vdW-DF-cx predicts that monoclinic NiCu (No. 12) has an average DOS within approximately ±0.2 eV of the Fermi level of 1.157 states/eV per atom, an average electron speed at the Fermi level of 2.207 10⁵ m/s, a spin polarisation near the Fermi level of -44.47 % and a max. atomic spin moment m$_{s}$ of 0.239 μB.
HSEsol predicts that the orthorhombic CaMg$_{5}$Cu$_{2}$ (010) surface (No. 71) (film thickness 8.2 Å) (remark: doubtful) has an average DOS within approximately ±0.2 eV of the Fermi level of 0.478 states/eV per atom.
r²SCAN+SOC predicts that the tetragonal La$_{3}$Ta$_{2}$N$_{6}$ (101) surface (No. 139) (film thickness 11.9 Å) has an average DOS within approximately ±0.2 eV of the Fermi level of 0.155 states/eV per atom.
HSE03 gives the (100) surface of La2Cu2O5 (Pbam) (10.8 Å film) an average DOS within approximately ±0.2 eV of the Fermi level of 0.283 states/eV per atom.
AM05 gives the orthorhombic Zr$_{2}$AuC (100) surface (No. 63) (film thickness 8.1 Å) an average DOS within approximately ±0.2 eV of the Fermi level of 0.658 states/eV per atom.
hybrid DFT (HSE06) gives a slab model of the (10$\bar{1}$1) surface of PtAg$_{2}$ (t$_{film}$ ≈ 11 Å, surface ∥ parent {511}_cubic) an average DOS within approximately ±0.2 eV of the Fermi level of 0.293 states/eV per atom.
DFT (LDA) gives hexagonal UCoSn (No. 189) an average DOS within approximately ±0.2 eV of the Fermi level of 1.866 states/eV per atom, a spin polarisation near the Fermi level of 74.24 % and a max. atomic spin moment m$_{s}$ of 1.688 μB.
DFT (r2SCAN) predicts that the hexagonal Mg$_{5}$Zn (11$\bar{2}$0) surface (No. 187) (film thickness 4.7 Å) (remark: doubtful) has an average DOS within approximately ±0.2 eV of the Fermi level of 0.538 states/eV per atom.